| Formula | Space group | Functional | Result |
|---|---|---|---|
| La3Pd3Cu2 | Cmcm, No. 63 | r2SCAN | shortest Pd–Cu bond length 2.55 Å; shortest La–Pd bond length 3.07 Å |
| Mg3Rh3Zn | Cmmm, No. 65 | r2SCAN | bulk modulus 101 GPa |